Q: What does LDA give for SnMg2PBr3 (P4/mmm)?
A: The volume per atom is 24.3 Å3/atom.

Task: estimate the PET-OMAD-S (machine-learned potential) result for the gallium indium arsenide Ga5InAs6 (Pmm2).
Answer: enthalpy of formation -0.28 eV/atom

Q: What does GW (G0W0 from PBEsol) give for ordered Ga0.75Al0.25N (P3m1) (+1.6% strain applied along the [0001] axis)?
A: The calculated energy gap is 3.44 eV.
When Ga0.75Al0.25N (alloy) is measured, the optical gap is 4.2 eV (film, nanostructure, 10 K, approximate absorption edge, waveguide layer in GaN quantum dot heterostructure, photoluminescence excitation).

Task: estimate the GGA-PBEsol result for ordered PtSe0.5Te1.5 (P-1).
Answer: volume per atom 23.2 Å3/atom

Task: estimate the LDA result for MoO3 (Pna21) (+1.5% shear strain between [001] and [010]).
Answer: me* 0.47 mₑ

Task: estimate the HSE06@PBE result for hafnium germanate (Cmmm) (under uniaxial strain of +1.5% in the [010] direction, other dimensions fixed).
Answer: calculated energy gap 3.20 eV

Task: estimate the HSE result for a sheet of zirconium tin sulfide ZrSnS4.
Answer: ionization potential 7.17 eV

Q: What does LAK give for L12 Rh3V (+1.6% strain applied along the [001] axis)?
A: The electronic density of states near the Fermi level (within about 0.2 eV) is 0.538 states/eV per atom and the ⟨vF⟩ is 5.177 10⁵ m/s.

Task: estimate the GGA-PBEsol result for Na2HgF4 (I4/mmm) (at 2 GPa).
Answer: hole eff. mass (directional harmonic avg.) 0.810 mₑ

Q: What does GGA-PBEsol give for intermetallic K4PtNi (R-3m) (-1% strain applied along the [1-100] axis)?
A: The net spin moment is 0.01 μ_B/atom.

Task: estimate the r²SCAN result for intermetallic MgLi2 (Fd-3m).
Answer: electronic density of states near the Fermi level (within about 0.2 eV) 0.466 states/eV per atom

Task: estimate the WC result for HfTlAlAs2 (P-4m2).
Answer: electronic density of states near the Fermi level (within about 0.2 eV) 0.680 states/eV per atom